Relaxed structures from a DFT study of the aqueous cleavage of the Si-Ge bond of SiH3-GeH3 (a cluster model of SiGe) by OH⁻ with N(CH3)4⁺; 3 further explicit waters, its parts already together

They can include metastable forms and fragments. Learned potentials proposed many of the starting structures.

The reactants' complex (4 C, 1 Ge, 25 H, 1 N, 4 O and 1 Si atoms, singlet), relaxed in B3LYP-D4 in a continuum of water:
36
pbc="F F F"
Si 1.217 -2.766 -2.372
Ge 0.936 -0.557 -3.238
O -3.031 1.369 -0.341
C -0.187 -0.426 0.799
N 1.03 0.059 1.529
C 2.247 -0.623 0.982
C 1.162 1.541 1.344
C 0.893 -0.253 2.989
O -1.001 2.573 -1.474
O -2.814 1.862 2.211
O -2.752 -1.013 -1.391
H 2.625 -2.976 -1.944
H 0.889 -3.767 -3.422
H 0.328 -2.994 -1.206
H 1.752 -0.376 -4.535
H -0.547 -0.282 -3.564
H 1.406 0.502 -2.221
H -3.85 1.76 -0.676
H -0.083 -0.165 -0.258
H -0.256 -1.512 0.92
H -1.066 0.068 1.225
H 2.13 -1.705 1.117
H 2.331 -0.379 -0.083
H 3.125 -0.26 1.528
H 2.048 1.883 1.893
H 1.271 1.747 0.273
H 0.258 2.022 1.733
H 0 0.256 3.37
H 1.79 0.106 3.508
H 0.793 -1.339 3.104
H -1.79 2.102 -1.038
H -0.329 1.885 -1.582
H -2.698 1.002 2.639
H -2.91 1.65 1.219
H -2.867 -0.085 -0.992
H -2.048 -0.911 -2.049

The products' complex (4 C, 1 Ge, 25 H, 1 N, 4 O and 1 Si atoms, singlet), relaxed in B3LYP-D4 in a continuum of water:
36
pbc="F F F"
Si 1.335 -1.797 -2.701
Ge 3.004 -1.451 1.355
O -1.62 0.447 -3.177
C -2.563 0.786 1.599
N -1.175 0.222 1.568
C -1.018 -0.786 2.666
C -0.937 -0.439 0.243
C -0.183 1.328 1.761
O -0.999 2.798 -1.767
O 0.868 -0.273 -2.897
O 1.587 1.751 -1.423
H 1.486 -2.538 -3.996
H 2.659 -1.917 -2.01
H 0.378 -2.613 -1.886
H 1.896 -2.442 0.966
H 4.381 -2.076 1.067
H 2.895 -1.121 2.855
H 2.849 -0.159 0.538
H -2.658 1.518 0.789
H -3.275 -0.036 1.457
H -2.722 1.267 2.571
H -1.198 -0.287 3.625
H 0.002 -1.185 2.629
H -1.748 -1.589 2.509
H -1.669 -1.246 0.121
H -1.055 0.309 -0.545
H 0.08 -0.844 0.235
H -0.367 1.794 2.736
H 0.826 0.901 1.724
H -0.316 2.058 0.955
H -0.074 2.531 -1.563
H -1.333 2.029 -2.282
H -0.659 0.127 -3.103
H 1.347 0.93 -1.967
H -1.77 0.582 -4.124
H 1.741 1.419 -0.527

An intermediate (4 C, 1 Ge, 25 H, 1 N, 4 O and 1 Si atoms, singlet), relaxed in B3LYP-D4 in a continuum of water:
36
pbc="F F F"
Si 1.154 -1.261 -2.079
Ge 3.459 0.277 -1.823
O -0.388 -2.147 -2.168
C 1.05 0.05 1.834
N 0.215 1.283 1.661
C 0.907 2.227 0.724
C -1.123 0.905 1.096
C 0.025 1.948 2.991
O -3.689 -1.19 0.14
O -1.355 -2.795 0.388
O -2.627 -0.63 -2.322
H 1.845 -2.156 -1.118
H 0.491 -0.037 -1.583
H 1.542 -1.375 -3.507
H 3.516 1.74 -2.45
H 3.976 0.663 -0.367
H 4.85 -0.245 -2.4
H -0.37 -2.976 -2.672
H 2.022 0.343 2.247
H 1.18 -0.424 0.856
H 0.529 -0.629 2.52
H 1.038 1.724 -0.241
H 1.882 2.489 1.151
H 0.285 3.122 0.61
H -0.967 0.419 0.127
H -1.611 0.215 1.793
H -1.72 1.817 0.977
H -0.478 1.243 3.663
H -0.59 2.844 2.847
H 1.01 2.219 3.388
H -4.502 -1.706 0.032
H -3.401 -0.971 -0.782
H -0.992 -2.601 -0.505
H -2.193 -2.285 0.41
H -3.15 -0.887 -3.096
H -1.822 -1.212 -2.342

An intermediate (4 C, 1 Ge, 25 H, 1 N, 4 O and 1 Si atoms, singlet), relaxed in B3LYP-D4 in a continuum of water:
36
pbc="F F F"
Si -1.162 3.028 2.057
Ge -0.425 -3.097 -2.366
O -1.961 1.809 -1.809
C 0.977 0.519 -0.746
N 1.75 -0.246 0.287
C 2.71 -1.175 -0.392
C 0.797 -1.038 1.13
C 2.51 0.71 1.154
O -2.816 -0.369 1.324
O -2.798 -0.83 -1.335
O -1.913 2.085 0.929
H -0.458 4.101 1.318
H -0.185 2.236 2.848
H -2.143 3.637 2.992
H 0.853 -2.651 -3.226
H -0.762 -4.353 -3.309
H 0.439 -3.962 -1.328
H -2.481 0.061 -1.613
H 1.683 1.102 -1.349
H 0.271 1.179 -0.232
H 0.434 -0.198 -1.373
H 3.396 -0.577 -1.004
H 2.141 -1.867 -1.022
H 3.265 -1.725 0.377
H 0.114 -0.341 1.629
H 0.237 -1.717 0.476
H 1.375 -1.605 1.87
H 3.2 1.281 0.521
H 3.066 0.133 1.903
H 1.795 1.381 1.644
H -2.237 1.164 1.164
H -2.167 -0.938 1.764
H -1.924 2.028 -0.848
H -2.1 -1.468 -1.639
H -2.8 -0.644 0.366
H -2.683 2.35 -2.163
